DFT results

1. amorphous ternary oxide containing gallium and zinc in a mole ratio of 5 to 1, Ga atom (bonded to 4 O; to 5 O without the defect; 2.43 Å from the defect) at an O vacancy (charge +2; the missing O was bonded to 3 Ga; nearest metals Ga at 1.7 Å, Ga at 2.4 Å, Ga at 2.7 Å, Ga at 2.9 Å and Ga at 3.2 Å): HSE06 on r²SCAN geometries (remark: such values missed their lab check; a learned potential made the glass) C_Q (e²qQ/h) of ⁷¹Ga 22.0 MHz
2. amorphous Ga2O3, Ga atom (bonded to 5 O; 2.94 Å from the defect) at an O vacancy with one H 2.9 Å away (charge -1; as H on metal; the missing O was bonded to 3 Ga; the metals nearest to the vacant site are Ga at 1.3 Å, Ga at 1.6 Å, Ga at 2.6 Å, Ga at 3.5 Å and Ga at 3.5 Å): HSE06 on r²SCAN geometries (remark: such values missed their lab check; a learned potential made the glass; metals trap two of the electrons) C_Q (e²qQ/h) of ⁷¹Ga -13.1 MHz
3. amorphous ternary oxide containing indium and gallium in a mole ratio of 1 to 5, Ga atom (bonded to 4 O; 3.61 Å from the defect) at an O vacancy holding two H (charge +2; as one H on metal and a hydroxyl; the missing O was bonded to 1 In and 2 Ga; nearest metals Ga at 1.8 Å, Ga at 1.9 Å, In at 2.5 Å, Ga at 3.2 Å and Ga at 3.6 Å): LAK on r²SCAN geometries (remark: such values missed their lab check; a learned potential made the glass) C_Q (e²qQ/h) of ⁷¹Ga 24.8 MHz
4. amorphous In-Ga-Zn-O (In:Ga:Zn = 1:4:1), Ga atom (bonded to 4 O; 3.90 Å from the defect) at an O vacancy (charge +2; the missing O was bonded to 1 In, 1 Ga and 1 Zn; nearest metals Zn at 2.2 Å, In at 2.4 Å, Ga at 2.7 Å, Ga at 3.2 Å and Ga at 3.8 Å): HSE06 on r²SCAN geometries (remark: such values missed their lab check; a learned potential made the glass) C_Q (e²qQ/h) of ⁷¹Ga -8.9 MHz
5. amorphous Ga-Zn oxide (Ga:Zn = 1:1), Ga atom (bonded to 4 O; 2.81 Å from the defect) at an O vacancy (charge 0; the missing O was bonded to 2 Ga and 1 Zn; nearest metals Ga at 1.6 Å, Zn at 1.7 Å, Ga at 2.8 Å, Zn at 3.0 Å and Ga at 3.2 Å): r2SCAN (remark: such values missed their lab check; a learned potential made the glass; the sign means little, as η is near 1) C_Q (e²qQ/h) of ⁷¹Ga 26.5 MHz, electric field gradient asymmetry parameter 0.95
6. amorphous ternary oxide containing gallium and zinc in a mole ratio of 2 to 1, Ga atom (bonded to 5 O; 3.48 Å from the defect) at interstitial H (charge -1; as H on metal; nearest metals Zn at 1.6 Å, Zn at 1.7 Å, Zn at 2.8 Å, Ga at 3.0 Å and Zn at 3.1 Å): LAK on r²SCAN geometries (remark: such values missed their lab check; a learned potential made the glass; usually not the lowest form at this charge) C_Q (e²qQ/h) of ⁷¹Ga -26.2 MHz